Computed values

r2SCAN predicts that Sr2Pd4Ge3P (space group P-4m2) has a width of hyperbolic range of 0.00 eV and a mean interband ε2 from 800 to 2500 nm of 37.

r2SCAN predicts that Ti3Co2In3 (space group P-62m) has a width of hyperbolic range of 0.00 eV and a mean interband ε2 from 800 to 2500 nm of 34.

r2SCAN gives LaAuGa (space group P-6m2) a width of hyperbolic range of 0.00 eV and a mean interband ε2 from 800 to 2500 nm of 36.

r2SCAN predicts that Cr2Ni9Al (space group P4/mmm) has a width of hyperbolic range of 0.00 eV and a mean interband ε2 from 800 to 2500 nm of 55.

r2SCAN predicts that SrRhSn4 (space group Cmcm) has a width of hyperbolic range of 0.00 eV and a mean interband ε2 from 800 to 2500 nm of 49.

r2SCAN predicts that Sr4Zn2In (space group R-3m) has a width of hyperbolic range of 0.00 eV and a mean interband ε2 from 800 to 2500 nm of 38.

r2SCAN gives LaCoP (space group P63/mmc) a width of hyperbolic range of 0.00 eV and a mean interband ε2 from 800 to 2500 nm of 32.

r2SCAN predicts that Zr4ZnAl (space group I422) has a width of hyperbolic range of 0.00 eV and a mean interband ε2 from 800 to 2500 nm of 53.